[r²SCAN] Sc₂Co₂Ge (Immm, orthorhombic): mean atoms-in-molecules (AIM) basin volume for Sc = 11.2 Å^3, mean atoms-in-molecules (AIM) basin volume for Co = 17.7 Å^3, mean atoms-in-molecules (AIM) basin volume for Ge = 20.9 Å^3